DFT results

compound  symmetry  system  functional  remark  result
In3NAs2  P3m1  (11-20) surface, 6.0 Å film  PBE  doubtful: it includes the strain energy of another functional's geometry  surface energy 0.34 J/m2
(110) gallium(III) phosphide surface  -  slab thickness = 3.8 Å  PBEsol  -  mean distance to the nearest neighbour 2.285 Å; distance between the film's outermost nuclei 2.336 Å; shortest distance between two atoms 2.285 Å